Computed values

With LAK on r2SCAN geometries, we obtain for an O atom (bonded to 3 Ga; 3.66 Å from the defect) at an O vacancy holding one H (charge +1; as H on metal; the missing O was bonded to 3 Ga; nearest metals Ga at 1.8 Å, Ga at 1.9 Å, Ga at 2.4 Å, Ga at 3.3 Å and Ga at 3.6 Å) in a-Ga2O3 (remark: such values missed their lab check; a learned potential made the glass) a ¹⁷O quadrupolar coupling constant C_Q of 3.64 MHz.

With r²SCAN, we obtain for an O atom (bonded to 1 In and 2 Ga; 3.60 Å from the defect) at interstitial H (charge +1; as a hydroxyl; nearest metals Ga at 2.5 Å, In at 2.7 Å, In at 3.0 Å, In at 3.3 Å and Zn at 3.5 Å) in amorphous oxide with a metal composition of In:Ga:Zn = 2:1:1 (remark: such values missed their lab check; a learned potential made the glass) a ¹⁷O quadrupolar coupling constant C_Q of 5.07 MHz and an electric-field-gradient (EFG) asymmetry η of 0.43.

Calculations on an O atom (bonded to 1 In and 2 Ga at 1.83 to 2.21 Å) in amorphous In-Ga-Zn oxide (In:Ga:Zn = 1:1:2) (defect-free, quenched sample 1) with r²SCAN (remark: such values missed their lab check; a learned potential made the glass) yield a ¹⁷O quadrupolar coupling constant C_Q of 5.76 MHz and an electric-field-gradient (EFG) asymmetry η of 0.54.

Calculations on an O atom (bonded to 2 In, 1 Ga and 1 Zn; to 2 In and 1 Zn without the defect; 3.63 Å from the defect) at an O vacancy holding one H (charge -1; as H on metal; the missing O was bonded to 2 In and 1 Ga; nearest metals Ga at 1.8 Å, In at 2.2 Å, In at 2.2 Å, Ga at 3.4 Å and In at 3.5 Å) in amorphous oxide with a metal composition of In:Ga:Zn = 2:3:1 with r²SCAN (remark: such values missed their lab check; a learned potential made the glass; it may ionize in a larger cell; metals trap two of the electrons, and in HSE06 such forms are almost never as stable as charge +1; includes a lasting rearrangement of the glass; the sign means little, as η is near 1) yield a ¹⁷O quadrupolar coupling constant C_Q of -3.15 MHz and an electric-field-gradient (EFG) asymmetry η of 0.93.

Calculations on an O atom (bonded to 2 In and 1 Ga; to 2 In, 1 Ga and 1 Zn without the defect; 3.52 Å from the defect) at interstitial H (charge +1; as a hydroxyl; nearest metals Zn at 2.3 Å, In at 2.6 Å, Ga at 2.7 Å, In at 2.7 Å and In at 2.9 Å) in amorphous In-Ga-Zn oxide (In:Ga:Zn = 4:1:1) with HSE06 on r2SCAN geometries (remark: such values missed their lab check; a learned potential made the glass; includes a lasting rearrangement of the glass) yield a ¹⁷O quadrupolar coupling constant C_Q of 4.59 MHz.

Calculations on an O atom (bonded to 1 In, 2 Ga and 1 Zn; 3.35 Å from the defect) at interstitial H (charge +1; as a hydroxyl; nearest metals Ga at 2.3 Å, In at 2.5 Å, In at 2.8 Å, In at 3.1 Å and Zn at 3.2 Å) in a-InGaZnO4 obtained at a quenching rate of 3 K ps⁻¹ with r²SCAN (remark: such values missed their lab check; a learned potential made the glass; the sign means little, as η is near 1) yield a ¹⁷O quadrupolar coupling constant C_Q of 1.91 MHz and an electric-field-gradient (EFG) asymmetry η of 0.92.

With r²SCAN, we obtain for an O atom (bonded to 1 In and 3 Zn; 3.23 Å from the defect) at an O vacancy (charge 0; the missing O was bonded to 2 In and 2 Zn; nearest metals In at 1.7 Å, Zn at 2.2 Å, In at 2.4 Å, Zn at 2.6 Å and Zn at 3.3 Å) in amorphous In-Zn-O with In:Zn = 2:1 (remark: such values missed their lab check; a learned potential made the glass) a ¹⁷O quadrupolar coupling constant C_Q of -1.62 MHz and an electric-field-gradient (EFG) asymmetry η of 0.40.

Calculations on an O atom (bonded to 2 In and 2 Ga; 3.07 Å from the defect) at interstitial H (charge -1; as H on metal; nearest metals Ga at 1.6 Å, Ga at 2.0 Å, Ga at 2.4 Å, In at 3.1 Å and Ga at 3.2 Å) in amorphous In-Ga-O with In:Ga = 1:5 with HSE06 on r2SCAN geometries (remark: such values missed their lab check; a learned potential made the glass; usually not the lowest form at this charge; the sign means little, as η is near 1) yield a ¹⁷O quadrupolar coupling constant C_Q of 1.74 MHz.